Computed values

At the r2SCAN+rVV10 level, Ni(acac)2 adsorbed on bare NiSi(010), in the setting Pnma, whose b is the shortest axis (associative (non-dissociative) adsorption at 0.44 nm⁻²) (remark: the thin slab distorts; the surface is metastable, as it has a lower form) shows a min. d(C–Ni), adsorbate C to surface Ni of 2.16 angstrom, a min. d(C–Si), adsorbate C to surface Si of 1.99 angstrom, a min. d(O–Si), adsorbate O to surface Si of 1.73 angstrom, a maximum adsorption-induced C–O bond length change of 0.181 angstrom, a largest C-C bond length change, adsorbed minus free molecule of 0.111 angstrom and a maximum adsorption-induced Ni–O bond length change of 0.101 angstrom.
According to HSE06, the Ti_i defect in diamond cubic silicon (charge +2, spin 1, about C3v symmetry, nucleus: Si with 4 Si at 2.35 to 2.36 Å, 5.95 Å from the atom with the most spin, mean of 3 alike) (remark: the isotropic part lacks core polarization) has a Fermi-contact hyperfine coupling a for silicon-29 of -3.24 MHz and a ²⁹Si anisotropic hyperfine parameter b (with A∥ = a + 2b) of -0.20 MHz.
At the ωB97M-V//ωB97X-D3(BJ) level, gaseous TaHCl4 (name: tetrachlorohydridotantalum) (remark: not checked against measurements) shows an IE_v of 10.85 eV, a first adiabatic ionization energy of 9.68 eV, an electron affinity (vertical) of 1.90 eV, an adiabatic EA of 2.31 eV and an anion VDE of 2.76 eV.
According to vdW-DF2, Hf(NMe2)4/W(110) (coverage 0.88 per nm², reacted: split into HfC8H23N4 (on W) and H (on W), 1 C-H bond opened) (remark: the same calculation in r2SCAN+rVV10 missed its lab check; other products may be lower) has a reactive adsorption energy from the gas (negative if exothermic) of -2.14 eV.
According to CCSD(T)//ωB97X-D3(BJ), gaseous Bi(NH2)3 (name: triamidobismuth) (remark: not checked against measurements; the ion is at best metastable; a dipole-bound anion wouldn't show in this basis) has an adiabatic EA of 0.00 eV.
According to scalar-relativistic Hartree-Fock, an isolated system of one neutral lithium atom and one neutral calcium atom (lowest electronic state found, classical scattering, repulsive part of the potential, vs. center-of-mass energy) (remark: not checked against measurements) has a diffusion cross section at 100 eV of 1.78 Å², a diffusion cross section at 300 eV of 0.774 Å², a diffusion cross section at 1000 eV of 0.290 Å² and a diffusion cross section at 3000 eV of 0.0965 Å².
At the r2SCAN on r2SCAN+rVV10 geometries level, a P atom (bonded to 3 F) of gaseous phosphorus trifluoride (PF3) (isolated molecule) shows a Bader effective charge of phosphorus in the ground state of 2.40 e and a P Bader charge (core-hole state, incl. hole charge) of 2.65 e.
At the r2SCAN+rVV10 level, the InP(110)-supported Cu_3 cluster (bare support) (unreacted with the surface) (remark: this method missed its lab check; may include a change of the surface itself; an atom lies within the surface; rests on an intact structure that is metastable against reacting with the surface; the flat form isn't level) shows an energy of the heaped or upright form less the flat-lying form of 0.23 eV.